Calculated properties

r2SCAN+rVV10 predicts that a Cr_Al center in A15 triniobium aluminide (No. 223) (1 in 16) has a density of states within about 0.4 eV of the Fermi level of 1.144 states/eV per atom.

TASK gives an Au_Ag center (4-fold site) in Ag2Al2La (No. 67) (1 in 12) a density of states within about 0.4 eV of the Fermi level of 0.464 states/eV per atom.

HSE06 hybrid DFT predicts that a V_Ge^0 center in Ca3Ge2In3Pd (No. 157) (27-atom cell) has a density of states within about 0.4 eV of the Fermi level of 0.259 states/eV per atom.

r2SCAN-L predicts that a neutral Si-on-Mo antisite in NbWMo2Si8 (I4/mmm) (24-atom cell) has a density of states within about 0.4 eV of the Fermi level of 0.278 states/eV per atom.